First-principles data

orthorhombic CdHgMg2S2Se2 (No. 25) / mBEEF / formation energy from the elements: -1.0 eV per atom
tetragonal Al4AsNP2 (No. 115) / WC (remark: doubtful: it includes the strain energy of another functional's geometry) / formation energy from the elements: -0.6 eV per atom
tetragonal AsBaNa (No. 129) / vdW-DF3-opt2 / formation energy from the elements: -0.9 eV per atom
hexagonal BaCu (No. 194) / DFT (r2SCAN) / formation energy from the elements: 0.0 eV per atom
Bi2SSeTe (P21/m) / rVV10 / formation energy from the elements: -0.4 eV per atom
ZrGaAl (P4/nmm) / hybrid DFT (HSE06) (remark: doubtful: it includes the strain energy of another functional's geometry) / formation energy from the elements: -0.6 eV per atom
monoclinic In2La2SSe5 (No. 8) / vdW-DF3-opt2 / formation energy from the elements: -1.2 eV per atom
tetragonal InIr2Mg (No. 123) / DFT-LDA / formation energy from the elements: -0.3 eV per atom